Computed values

β-Ga2O3 in C2/m, Mg on Ga's site next to Si on Ga's site, charge 0, on the Ga site with 6 O at 1.94 to 2.07 Å and the Ga site with 4 O at 1.84 to 1.87 Å, atom: Si with 4 O at 1.63 to 1.67 Å, part of the defect by r²SCAN → ground-state q_Bader(Si) 3.20 e
CdSe:In (wurtzite, P63mc) with In_Cd on 6.25% of the Cd sublattice, 1.1×10²¹ cm⁻³, neutral dopants in a periodic supercell, lattice constants fixed at the undoped r2SCAN+rVV10 values, without SOC by HSE06 on r2SCAN geometries (remark: not checked against measurements) → change in VBM energy due to doping, with the host atom cores as reference -0.051 eV, band-unfolding weight of the VBM state 93 %, proportion of the VBM wavefunction residing on In 0.2 %, host-core-aligned shift of the conduction band minimum (CBM) with doping -0.341 eV, spectral weight PKm(k) of the conduction band edge state 89 %, CBM weight on In 15 %
pristine TiN(100), surface Ti atom (bonded to 5 N, and to Al of the adsorbate; 0.1 Å below the adsorbate-free surface's top heavy atom) beside the adsorbed product of the step AlMe2Cl → AlMeCl* + Me*, adsorbate coverage of 0.86 per nm² by PBEsol ΔSCF on r2SCAN+rVV10 geometries (remark: its lab check passed, but had no case like this; the program warned about the relaxation's electronic state; its calibration, in a metal, may not carry over; the product may have lower forms) → Ti 2p3/2 binding energy (referenced to the Fermi level, calibrated to one measured line) 454.58 eV
bond-breaking step CH3OH* → CH2OH* + hydrogen adatom on iridium (111) with a preadsorbed PF3 density of 2.9 nm⁻², simulation cell of 1.03 nm² in the surface plane by RPBE//rev-vdW-DF2 → activation barrier relative to the adsorbed reactant 0.82 eV, ETS − E(separately adsorbed products) 0.81 eV, ΔETS relative to the clean surface (gas-phase reference for both) 0.09 eV
zircon-type ZrSiO4, substitutional La on the Zr site (La_Zr), total spin moment of 1 μB in the 0 charge state and 0 μB in the -1 charge state by HISS (remark: the carrier changes its orbital on the way; from an extrapolated curve; such barriers missed their lab check, and real ones can be far lower) → classical hole trapping barrier from configuration-coordinate potential energy curves, defect charge -1 before capture 0.07 eV
wurtzite AlN in P63mc, Ti on Al's site next to Zn on Al's site, charge +1, spin 1/2, about Cs symmetry, nucleus: N with 4 Al at 1.89 to 1.90 Å, 2.93 Å from the atom with the most spin, mean of 2 alike by HSE → p-orbital spin population in the atom's PAW sphere 0.032 electrons
Se-doped 2H-MoTe2 (P63/mmc, 6.25% of Te sites substituted, 1.6×10²¹ cm⁻³), bulk layered material, ordered neutral dopants, lattice constants fixed at pristine r2SCAN+rVV10 values, SOC neglected by r2SCAN on r2SCAN+rVV10 geometries (remark: not checked against measurements) → v_doped/v_undoped (conduction band velocity, supercell folding corrected, at the filling level for one electron per dopant) 0.99, unfolded conduction band (CB) weight at the Fermi level for an electron density equal to the dopant density 88 %, Se character of the conduction band at the Fermi level corresponding to one electron per dopant 0.8 %, projection of the pristine host conduction band onto the atom the dopant replaces, at the Fermi energy assuming one electron per dopant 1.0 %
H loss from SiH2Cl2* to form SiHCl2* and H* on the Si-terminated (112) facet of tetragonal-phase WSi2 already carrying 14.5 Si adatoms per nm², simulation cell of 1.24 nm² in the surface plane by rev-vdW-DF2 (remark: the surface itself rearranges; the layer rearranges into a lower form than its reference; the search may have missed a lower arrangement of the layer) → d(Si–H) at the transition state for the bond being cleaved 1.61 angstrom, magnitude of the imaginary vibrational wavenumber at the saddle point, slab kept rigid 69 1/cm, Q_ads^TS (Bader, net) -0.29 e, zero-point energy contribution to the forward activation barrier -0.06 eV